Computed values

Task: estimate the r2SCAN+rVV10//rev-vdW-DF2 result for the reaction CHCHC(O)CCHC* + O* → CCHC(O)CCHC* + OH* on the Mo(110) surface (remark: not checked against measurements).
Answer: reaction energy (each species adsorbed separately) 1.02 eV

Q: What does rev-vdW-DF2 give for the reaction Ru(dmpd)2* → Ru(CH3C(CH2)CHC(CH2)CH2)(dmpd)* + H* on Ru(10-15) (dmpd: 2,4-dimethylpentadienyl) (remark: this method puts whole depositions too far uphill)?
A: The reaction energy (each species adsorbed separately) is -1.50 eV.

Q: What does ωB97M-V//r2SCAN+rVV10 give for the reaction Mo(MeCp)(CO)2(NO) → Mo(MeCp)(CO)(NO)* + CO (Mo(MeCp)(CO)2(NO) = dicarbonyl(methylcyclopentadienyl)(nitrosyl)molybdenum) on NH2/NH3-terminated AlN(0001), with NH2 on 3/4 and NH3 on 1/4 of the topmost Al atoms (1.00 nm² cell) (remark: not checked against measurements; the polar slab has an unscreened field)?
A: The reaction energy (from the separated reactants to the adsorbed products) is 0.01 eV, the reaction energy (from the separated reactants to the separated products) is 0.21 eV and the desorption energy of the gaseous product is 0.20 eV.

Task: estimate the r2SCAN+rVV10//rev-vdW-DF2 result for the reaction cyclo[C(CHCH)CHCHCHCH]* + O* → cyclo[C(CHCH)CCHCHCH]* + OH* on Rh(211) (remark: not checked against measurements; the slab's lower magnetic state isn't used).
Answer: reaction energy (each species adsorbed separately) -0.39 eV

Task: estimate the r2SCAN+rVV10 result for the reaction [C4H9O3P]H* + MoO2Cl2 → [C4H9O3P]MoO2Cl* + HCl at a full inhibitor layer of butylphosphonic acid (bound by BuPO3H2 + OH* → PC4H10O3* + H2O; 3.4 per nm²) on amorphous SiO2 with 4.1 OH per nm² (1.45 nm² cell) (remark: not checked against measurements; a chelated product may be lower; one patch of a glass that a learned potential made; the slab has a lower form).
Answer: reaction energy (from the separated reactants to the adsorbed products) -0.50 eV and reaction energy (from the separated reactants to the separated products) -0.33 eV

Task: estimate the RPBE//r2SCAN+rVV10 result for the reaction AlMe2* → AlMe* + Me* (further dissociation; following AlMe3 → AlMe2* + Me*; the grafted Al is bonded to two O of the surface) on bare amorphous InGaZnO4 (1.16 nm² cell) (remark: not checked against measurements; one patch of a glass that a learned potential made).
Answer: reaction energy -0.83 eV

Q: What does rev-vdW-DF2 give for the surface step AlH(CH3)2* + TaF5* → AlH(CH3)2F* + TaF4* on the aluminum-terminated (110) face of Al3Ta (remark: this method puts whole depositions too far uphill)?
A: The reaction energy (each species adsorbed separately) is -0.34 eV.

Q: What does r2SCAN+rVV10//rev-vdW-DF2 give for the reaction HCHO* → CH2* + O* on Co(0001) (remark: not checked against measurements)?
A: The reaction energy (each species adsorbed separately) is -0.55 eV.

Task: estimate the r2SCAN+rVV10//rev-vdW-DF2 result for the reaction CH2CHC* → CHCHC* + H* on Mo/Si-terminated tetragonal MoSi2(110) (remark: not checked against measurements).
Answer: reaction energy (each species adsorbed separately) 0.05 eV